DFT results

With CCSD(T)//ωB97X-D3(BJ), we obtain for the gas-phase dissociation SeMe(SH) → Se(SH) + CH3 (remark: not checked against measurements) an energy required to break the bond at T = 0 K of 2.38 eV.

With B2GP-PLYP-D3(BJ)//ωB97X-D3(BJ), we obtain for the gas-phase dissociation SiCl2(OMe2) → SiCl(OMe2) + Cl (remark: not checked against measurements) an energy required to break the bond at T = 0 K of 4.38 eV.

Calculations on the gas-phase dissociation Zr(OiPr)4 → Zr(OiPr)3 + OiPr with ωB97M-V//ωB97X-D3(BJ) (remark: not checked against measurements) yield an energy required to break the bond at T = 0 K of 4.95 eV.

With CCSD(T)//ωB97X-D3(BJ), we obtain for the dissociation of TaClBr₂ into TaBr₂ and Cl in the gas phase (remark: not checked against measurements; a ground state's spin is unsure) an energy required to break the bond at T = 0 K of 4.67 eV.